{"formula": "bare NiAl(110) surface", "case": "Cl atom (bonded to Mo) of intact adsorbed MoCl5, coverage 1.08 per nm²", "xc": "r2SCAN on r2SCAN+rVV10 geometries", "remark": "may be in another magnetic state; a charge-transfer final state, so the main line may lie higher", "Bader charge of Cl (with the core hole, counting its charge) [e]": 0.02, "local spin moment of Cl (with the core hole) [μB]": -0.04, "adsorbate's gain of Bader electrons with the core hole (which overstates the charge transfer)": 0.80}
{"formula": "amorphous multicomponent oxide with In, Ga and Zn cations in a mole ratio of 5:1:3", "case": "O atom (bonded to 3 In and 1 Zn; 3.19 Å from the defect) at an O vacancy (charge 0; the missing O was bonded to 3 In and 1 Ga; nearest metals In at 2.0 Å, In at 2.1 Å, In at 2.3 Å, Ga at 2.6 Å and In at 3.5 Å)", "xc": "DFT-r2SCAN", "remark": "such values missed their lab check; a learned potential made the glass; it may ionize in a larger cell", "quadrupole coupling C_Q of ¹⁷O [MHz]": 1.68, "field-gradient asymmetry η": 0.72}
{"formula": "SiTi", "sg": "Pnma, No. 62", "case": "H trapped at a vacancy of Si, H next to 3 Ti, including the vacancy's formation, H taken from H2 gas, removed Si referred to the pure element", "xc": "RPBE on rescaled r2SCAN geometries", "remark": "not checked against measurements", "solution energy (without zero-point energy) [eV]": 1.85, "solution energy (with zero-point energy from r2SCAN) [eV]": 1.90}
{"formula": "the aqueous cleavage of the Si-C bond of Si(CH2SiH3)2(OH)-CH2SiH3 (a cluster model of SiC or SiCO) by HF", "case": "3 further explicit waters, etchant at 1 mol/L, dissociative path", "xc": "PBE0-D3(BJ)/SMD//B3LYP-D4", "remark": "this method missed its lab check; no saddle was found, so a constrained structure stands in for it; in ωB97M-V/SMD it lies below a neighboring minimum, so is no barrier from that side", "Gibbs energy of the second transition state relative to the separated reactants (Si-C breaks and H transfer, 25 °C) [kJ/mol]": 134.5}
{"formula": "Ru/o-Hf0.5Zr0.5O2/Ru stack in short circuit ((111)-oriented Pca2_1 film, (0001)-oriented metal)", "case": "6 cation planes thick, ordered alloy, hcp Ru strained to fit the film, abrupt single-domain model, polarization counted from cubic fluorite, with Si in place of all the outermost cations at its top interface, polarized away from the top interface", "xc": "PBEsol on r2SCAN+rVV10 geometries", "remark": "not checked against measurements; the film became distorted at an interface", "out-of-plane electric field in the film (negative if it opposes the polarization) [MV/cm]": 1.9}
{"formula": "O-terminated TiN(111) (1 ML of O on the sites of the next N layer, with H on one third of the O atoms)", "case": "surface O atom (bonded to 3 Ti; accepting an H bond from F; 0.1 Å below the adsorbate-free surface's top heavy atom; one of 2 alike) beside reacted hexafluorobutadiene (split into C4HF5 (with H from the slab, with no bond to the surface) and HF (with H from the slab, with no bond to the surface)), coverage 1.08 per nm²", "xc": "PBEsol ΔSCF on r2SCAN+rVV10 geometries", "remark": "its lab check passed, but had no case like this; an idealized termination; other products may be lower", "core-level O 1s binding energy (from the Fermi level, calibrated to one measured line) [eV]": 530.29}
{"formula": "reaction of HF with Si(SiH3)(OSiH3)3 in water to give SiF(SiH3)(OSiH3)2 and SiH3(OH)", "case": "undissociated molecules at 1 mol/L in pure water, no explicit solvent", "xc": "PBE0-D3(BJ)/SMD//B3LYP-D4", "remark": "checked against only a few measurements; the continuum hydrates HF too weakly", "Gibbs energy of reaction at 25 °C [kJ/mol]": -24.1}
{"formula": "SiO2 (amorphous, dried, strained and exposed Si, free OH: 1.4/nm²)", "case": "C atom (bonded to 2 H, C and N; one of 2 alike) of intact adsorbed trimethyl(pyrrolidino)silane, coverage 0.69 per nm²", "xc": "r2SCAN on r2SCAN+rVV10 geometries", "remark": "one small patch, and a learned potential made the glass; the surface is metastable, as it has a lower form", "Bader charge of C (ground state) [e]": 0.27, "Bader charge of C (with the core hole, counting its charge) [e]": -0.79, "adsorbate's gain of Bader electrons with the core hole (which overstates the charge transfer)": 0.09, "range of the initial-state C 1s shifts over the like atoms (highest less lowest) [eV]": 0.19}
{"formula": "zinc-blende SiGe", "sg": "F-43m", "case": "interstitial C, an ordered alloy, charge -1, Cs symmetry", "xc": "HSE06 at r2SCAN's lattice", "mean distance from C to 2 Si neighbours (for the defect's C, 64-site cell, one k-point) [Å]": 1.774}
{"formula": "Al3Sc", "sg": "Pm-3m, No. 221", "case": "vacancy-mediated chromium diffusion, on Al's site, paired with a vacancy of Al", "xc": "optB86b-vdW on r2SCAN geometries", "remark": "not checked against measurements", "solute-vacancy binding energy (positive if they attract) [eV]": -0.06}
{"formula": "the reaction Mo(CH2CHCH2)Cp(CO)2* → Mo(CH2CHCH2)Cp(CO)* + CO* on Mo(110) precovered with 4.6 H per nm²", "case": "1.75 nm² cell", "xc": "harmonic transition-state theory on RPBE//rev-vdW-DF2", "remark": "may be too fast, as any rise to the separated fragments isn't counted", "log10 of the reaction probability per collision from the gas (300 °C, if the layer doesn't block it)": 0.0}
{"formula": "InGaZnO4 in a low-density amorphous state at 5.24 g/cm³", "case": "Zn atom (bonded to 4 O; 2.16 Å from the defect) at an O vacancy holding one H (charge -1; as H on metal; the missing O was bonded to 2 In and 1 Zn; nearest metals In at 1.6 Å, In at 1.8 Å, Zn at 2.2 Å, Zn at 2.6 Å and In at 3.4 Å)", "xc": "DFT-r2SCAN", "remark": "such values missed their lab check; a learned potential made the glass; metals trap two of the electrons, and in HSE06 such forms are almost never as stable as charge +1; the sign means little, as η is near 1", "quadrupole coupling C_Q of ⁶⁷Zn [MHz]": -19.6, "field-gradient asymmetry η": 0.97}